## IrMn3Sc2 in C2/m, no. 12, (20-1) surface
DFT-r2SCAN results
surface energy: 1.87 J/m²

## BaPt in P63/mmc, no. 194, (21-30) surface
DFT-r2SCAN results
work function: 2.24 eV

## O6Si2Zr in C2/c, no. 15
the study of doping limits (r²SCAN, against HSE06's band edges) results
p-type doping limit above the valence-band top: 1.21 eV

## C2Ti3 in P-3m1, no. 164
DFT-r2SCAN results
shear modulus: 45.3 GPa
Young's modulus: 125 GPa